Simulation summary

The removal of one surface atom as GaF(g) on initially bare GaAs(110) surface at HF coverage of 4.4 nm⁻² (cell area 1.35 nm²) was studied in rev-vdW-DF2//r²SCAN+rVV10 (remark: not checked against measurements; an upper bound), where its lowest removal energy found among the sites, with any ligands supplied by the surface equals 2.91 eV.
A random distribution of interstitial oxygen in Ni2Si in Pnma (12.0 defects per 100 lattice sites, static lattice, directionally averaged) was studied in LDA + Kubo-Greenwood on PBEsol geometries (remark: not checked against measurements; a cell changed shape, which a film might not allow; not fully relaxed), where its ρ_res equals 188 μΩ·cm and its residual resistivity per unit defect concentration equals 16 μΩ cm per % of sites.
Within r²SCAN+rVV10, the etch step (*Si)SiF3 + HF(g) + HF(g) → *SiH + HF(g) + SiF4(g) (HF breaking the last Si-Si back bond, with a second HF as the proton's relay; once the site has reacted with 2 HF) on Si(110), with one H on each top Si atom (1.25 nm² cell) (remark: may include the relief of strain in an etched pit) is found to have a product Si-H bond length (new bond) of 1.49 Å.
Within HSE06 on r²SCAN geometries, an O vacancy (charge +1; the missing O was bonded to 3 Ga; nearest metals Ga at 1.7 Å, Ga at 2.5 Å, Ga at 2.6 Å, Ga at 3.6 Å and Ga at 3.6 Å) in amorphous Ga2O3 (remark: not checked against measurements; a learned potential made the glass; this form is never the stable one in HSE06) is found to have a standard deviation σ of the entire In, Ga and H hyperfine pattern in ESR of 179.6 mT, a standard deviation of the full EPR spectrum due to In, Ga and H hyperfine splittings excluding the largest-contributing nucleus of 4.3 mT and a fractional spin participation ratio in a supercell of approximately 180 atoms of 0.015.
The etch step HBr(g) → Br (on 1 Zr) + H (on 1 O) (HBr splitting its H-Br bond, starting over Zr and O) on fluorinated monoclinic ZrO2(-111), with 18.0 F per nm² (1.33 nm² cell) was studied in RPBE//r²SCAN+rVV10 (remark: not checked against measurements; the surface is metastable, as it has a lower form), where its adsorption energy of the pre-reaction complex (negative if exothermic) equals 0.26 eV.
pyrrole adsorbed on bare Rh(111) (coverage 1.01 per nm², intact) was studied in rev-vdW-DF2, where its length of the shortest adsorbate-to-surface C-Rh bond equals 2.12 Å.
Within r²SCAN+rVV10, the reaction Si-O + NH3 → Si-NH2 + H-O of one molecule with one Si-O bond in amorphous SiOₓ with x = 1.75 (modelled as Si40O70) (lowest found in a search over such bonds) (remark: barely checked against measurements; the glass is a bond-switching model; probably about 0.2 eV too low, to judge by coupled cluster on molecules) is found to have a TS energy (relative to the isolated molecule and bare glass) of 0.40 eV.
Mn substituting for Ga at the I2 intrinsic stacking fault on (0001) in GaN in P63mc (charge state -1) was studied in r²SCAN, where its magnetic moment of Mn at the site nearest the fault plane equals 4.29 Bohr magnetons and its μ(Mn) far from the fault equals 4.32 Bohr magnetons.
Within HSE06 (partly with r²SCAN force constants) + T-matrix, Mo on C's site in 3C-SiC in F-43m (charge +2, Mo relaxed off the site) (remark: not checked against measurements; the defect's scattering is probably a little low; a weak resonance can come from the cell's size; from a small supercell, whose images affect the defect strongly) is found to have a resonant frequency of phonon–defect scattering of 3.6 THz.
A Ga atom (bonded to 4 O at 1.80 to 1.87 Å) in InGaZnO4 quenched into the amorphous state at 3 K ps⁻¹ (pristine structure from quench run 5) was studied in r²SCAN (remark: such values missed their lab check; a learned potential made the glass), where its NQCC C_Q for Ga-71 equals 17.5 MHz and its quadrupole asymmetry parameter η equals 0.56.
Within B2GP-PLYP-D3(BJ)//ωB97X-D3(BJ), the gas-phase ion-pair formation e⁻ + ClO3F → ClO3⁺ + F⁻ + e⁻ (remark: not checked against measurements) is found to have a thermodynamic threshold (T = 0 K) of 10.17 eV.
gaseous Fe(CO)⁻ (quartet, anion of: carbonyliron) was studied in ωB97M-V//ωB97X-D3(BJ) (remark: the doublet is spin-contaminated, so the true gap may differ much; spin-contaminated), where its Eel(doublet) − Eel(quartet) equals 0.49 eV.